First-principles data

[EV93] orthorhombic Al2As2GaSb(0 1 0) (space group #44), 12.4-Å-thick slab: E_vac − E_CBM = 3.60 eV
[HISS] tetragonal MgN4WZn2(1 0 0) (space group #121), 9.4-Å-thick slab: E_vac − E_CBM = 5.09 eV
[BLYP] CdZn2S3 (space group R3m), (11-20) surface, 3.9 Å film: E_vac − E_CBM = 2.73 eV
[r2SCAN+rVV10] orthorhombic YTaO4 (yttrium tantalate) (space group #31), (1 0 0)-oriented surface, 5.3-Å-thick slab: E_vac − E_CBM = 2.62 eV
[rev-vdW-DF2] CdHg2STe2 (space group Imm2), (100) surface, 4.5 Å film: E_vac − E_CBM = 4.23 eV
[r2SCAN] OsTe2 (osmium ditelluride), (010)-oriented film, ~13 Å thick, outermost Te replaced by S: E_vac − E_CBM = 4.76 eV
[mTASK] trigonal AgAlSe2 (silver aluminum diselenide) (space group #156), (11-20)-oriented surface, 7.4-Å-thick slab: E_vac − E_CBM = 2.24 eV
[LDA] monoclinic Mg2C3 (magnesium sesquicarbide) (space group #12), (1 0 0)-oriented surface, 9.3-Å-thick slab: E_vac − E_CBM = 3.59 eV